Simulation summary

| formula | symmetry | case | functional | remark | result |
|---|---|---|---|---|---|
| non-crystalline TaN | - | melt-quenched | DFT-PBEsol | a learned potential made the glass | shortest N–N nearest-neighbor distance 2.37 Å; min. N-to-Ta NN distance 1.90 Å; shortest Ta–Ta nearest-neighbor distance 2.60 Å |
| Ir | Fm3̄m, no. 225 | N atoms dispersed at random in the lattice interstices, 5.8 per 100 lattice sites | DFT-PBEsol | - | minimum N–N nearest-neighbor distance 2.63 Å; smallest separation between any nitrogen atom and its nearest iridium neighbour 1.88 Å; minimum Ir–Ir nearest-neighbor distance 2.47 Å |
| TiN | Fm-3m | randomly placed N vacancies, 5.8 per 100 lattice sites, or 12% of the N sites | DFT-PBEsol | - | minimum N–N nearest-neighbor distance 2.94 Å; smallest separation between any nitrogen atom and its nearest titanium neighbour 2.00 Å; minimum Ti–Ti nearest-neighbor distance 2.82 Å |